DFT results

formula & space group & method & DOS within ~0.2 eV of E$_F$ [states/eV per atom] \\
\hline
InGaSbAs & No. 156 & PBE+D3 & 0.118 \\